Computed values

Calculations on manganese substituting for silicon in 3C-SiC (3C polytype, charge -1, spin 2, about Cs symmetry, nucleus: C with 3 Si at 1.82 to 1.85 Å and 1 Mn at 2.02 Å, 2.02 Å from the atom with the most spin) with PBEsol on HSE06 geometries yield an isotropic ¹³C hyperfine coupling constant of -7.04 MHz, a dipolar part of the ¹³C hyperfine interaction, (A∥ − A_iso)/2 of -0.90 MHz and a N↑ − N↓ in the atom's Voronoi cell of 0.027 electrons.
Calculations on the beryllium-hydrogen pair (Be_C–H_i) in C in #227 (charge 0, spin 1/2, about Cs symmetry, nucleus: C with 3 C at 1.50 to 1.51 Å, 1 H at 1.65 Å and 1 Be at 1.80 Å, with the most spin) with HSE06 hybrid DFT (remark: probably depends on the cell's size) yield an isotropic ¹³C hyperfine coupling constant of 61.0 MHz, a dipolar part of the ¹³C hyperfine interaction, (A∥ − A_iso)/2 of 35.5 MHz, a N↑ − N↓ in the atom's Voronoi cell of 0.273 electrons, a local s-channel spin population (PAW-sphere projection) of 0.015 electrons and a p-orbital spin population in the atom's PAW sphere of 0.191 electrons.